O-deficient site (V_O) with 2 F added, close to the a-HfO2/a-SiO2 interface, distance from interface 1 into the amorphous HfO2: 2.0 Å
functional: HISS
remark: one site in one model; a metastable level in HSE06; the same calculation in HSE06 missed its lab check
+1/0 trap level above the valence band edge of amorphous HfO2: 1.00 eV